Simulation summary

Crystal  Symmetry  Functional  Remark  Result
Mg₂Ag₅Cd  No. 123  r2SCAN+rVV10  45% if the elements aren't told apart  area fraction of the dominant facet family in the Wulff shape 26 %
Y₇In₈GeTe₁₆  No. 166  r2SCAN meta-GGA  -  calculated density 5.70 g/cc; E_compound − E_competing phases 62 meV atom⁻¹; cohesive energy E_c 3.79 eV/atom; total DOS at the Fermi energy 0.09 per eV per atom
Sr₇CaMnTi₇O₂₄  No. 160  r2SCAN+U+rVV10  -  E_form -3.36 eV/atom
Bi4As3Se  Pm  r2SCAN+rVV10  -  calculated density 8.54 g/cc; E_compound − E_competing phases 57 meV atom⁻¹; cohesive energy E_c 2.81 eV/atom; total DOS at the Fermi energy 0.36 per eV per atom
BaGd₂O₄  No. 62  r2SCAN meta-GGA  -  Wulff shape elongation 1.103; flatness of the crystal's equilibrium form 1.09; area fraction of the dominant facet family in the Wulff shape 23 %; Wulff-shape surface energy Σγ_hkl A_hkl/ΣA_hkl 1.01 J m⁻²; formation energy of a 5 nm nanoparticle -3.348 eV/atom; Wulff crystal sphericity 0.93
ordered Mg₀.₂₅Zn₀.₇₅S  No. 215  the study of doping limits (r2SCAN+rVV10, against HSE06's band edges)  -  depth of the n-type pinning level below the bottom of the conduction band 0.19 eV; p-type doping limit above the VBM -0.08 eV
BiNi₂ScO₆  No. 146  r2SCAN meta-GGA  -  compression modulus 172 GPa
La₃Mg₄Sn₄ (121) surface  No. 71  r2SCAN meta-GGA  on (121), N next to La, H to La and Sn  r²SCAN barrier height ΔE‡ for dissociating adsorbed NH₃ 1.10 eV; energy barrier for dissociating gaseous NH₃ on the surface (r²SCAN) 0.12 eV; final-state energy for NH₃ dissociation onto adjacent sites (r2SCAN) -0.99 eV; energy of the NH₃ dissociation transition state with the r2SCAN functional 0.115 eV